{"formula": "EuNi₅", "sg": "P6/mmm", "xc": "DFT (PBEsol)", "computed band gap [eV]": 0.0}